Computed values

When the etch step (*Si)2SiF2 + HF(g) → (*Si)SiF3 + *SiH (HF breaking the Si-Si back bond; once the site has reacted with 1 HF) on Si(100)-(2×1):H with one H on each dimer atom (1.18 nm² cell) is calculated with r²SCAN+rVV10, the ZPE(TS) − ZPE(adsorbed state) is -0.14 eV, the difference in zero-point vibrational energy between the transition state and the separated reactants is -0.07 eV, the ZPE correction to the adsorption energy before reaction is 0.06 eV and the zero-point energy correction to the reaction energy, from separated reactants to product is 0.03 eV.
We ran r²SCAN+rVV10 on the etch step (*O)SiF3 + HF(g) + HF(g) → *OH + HF(g) + SiF4(g) (HF breaking the last Si-O back bond, with a second HF as the proton's relay; once the site has reacted with 1 HF) on SiO₂ (amorphous, F coverage 4.1 nm⁻²) (at the Si that starts bonded to F at 1.56, F at 1.57, F at 1.57 and O at 1.61 Å, whose 1.61 Å bond breaks, 1.45 nm² cell) (remark: one patch of a glass that a learned potential made; one site of one small amorphous model; the surface is metastable, as it has a lower form) and found that its ΔE_ZPE, adsorbed reactant to TS is -0.08 eV, its transition-state ZPVE relative to that of the separated reactants is 0.08 eV, its ΔE_ZPE (coadsorption of both molecules, before reaction) is 0.16 eV and its ΔZPE of reaction (isolated reactants to isolated products) is 0.05 eV.